DFT results

Within r2SCAN+U+rVV10, vanadyl hydroxide in Imm2, no. 44 is found to have a volume of 8.3 A^3/atom.